| crystal | symmetry | method | width of the hyperbolic range of photon energy [eV] | chroma C* | lightness L* | redness a* | yellowness b* | least plasma energy over polarisations [eV] |
|---|---|---|---|---|---|---|---|---|
| Bi2ThTe | Cmcm, No. 63 | r2SCAN | 1.06 | 8 | 76 | 3 | 8 | 0.41 |
| Pt2SrGe2 | P4/nmm, No. 129 | r2SCAN+rVV10 | 0.00 | 14 | 82 | 1 | 14 | 2.83 |
| NiMgB | Pnma, No. 62 | r2SCAN | 0.00 | 2 | 81 | 2 | 1 | 3.54 |
| Sn3ZnNiMg3 | Cm, No. 8 | r2SCAN | 0.00 | 14 | 71 | 6 | -13 | 4.49 |
| Au3Ca2 | I4/mmm, No. 139 | r2SCAN | 0.00 | 7 | 83 | -1 | 7 | 3.80 |
| beta-USi2 | P6/mmm, No. 191 | r2SCAN | 0.00 | 3 | 78 | 1 | 3 | 2.70 |
| HgMg3Sr | P4/nmm, No. 129 | r2SCAN | 0.25 | 3 | 88 | 2 | -3 | 1.66 |
| Cu2LiO3 | Pmmn, No. 59 | r2SCAN | 0.49 | 4 | 68 | -1 | -4 | 1.06 |
| Bi4CuCa2Li | P-4m2, No. 115 | r2SCAN+rVV10 | 0.00 | 28 | 75 | 10 | 26 | 2.85 |
| BiHf | Cmcm, No. 63 | r2SCAN | 0.00 | 3 | 76 | 0.00 | 3 | 1.96 |
| BiBaPoTe2 | P4/nmm, No. 129 | r2SCAN | 2.48 | 9 | 85 | -4 | 9 | 0.10 |
| Ni2In-type InCu2 | - | r2SCAN+rVV10 | 0.00 | 3 | 86 | -3 | -1 | 6.80 |